Task: estimate the optB88-vdW//rev-vdW-DF2 result for the Si-terminated MoSi2(10-11) slab (hexagonal bulk structure) with MoOCl adsorbed (remark: the same calculation in rev-vdW-DF2 missed its lab check on binding energies).
Answer: Gibbs adsorption energy within the harmonic approximation at 200 °C and 10 Pa -3.89 eV, Gibbs adsorption energy within the harmonic approximation at 300 °C and 10 Pa -3.58 eV and Gibbs adsorption energy within the harmonic approximation at 400 °C and 10 Pa -3.28 eV

Q: What does RPBE//rev-vdW-DF2 give for Al(CH3)Cl2* on Mo(111) (remark: the same calculation in rev-vdW-DF2 missed its lab check on binding energies)?
A: The Gibbs adsorption energy within the harmonic approximation at 200 °C and 10 Pa is -1.06 eV, the Gibbs adsorption energy within the harmonic approximation at 300 °C and 10 Pa is -0.78 eV and the Gibbs adsorption energy within the harmonic approximation at 400 °C and 10 Pa is -0.50 eV.

Task: estimate the rev-vdW-DF2 result for ring fragment cyclo[C(C(CH3)2)CHCHC(CH2)CHCH] adsorbed on the Ru(0001) facet (remark: this method missed its lab check on binding energies).
Answer: Gibbs adsorption energy within the harmonic approximation at 200 °C and 10 Pa -2.95 eV, Gibbs adsorption energy within the harmonic approximation at 300 °C and 10 Pa -2.62 eV and Gibbs adsorption energy within the harmonic approximation at 400 °C and 10 Pa -2.29 eV